Computed values

BiZn6InSn4O6 (No. 6) was studied in r²SCAN+rVV10, where its magnetic moment equals 0.00 Bohr magnetons per atom.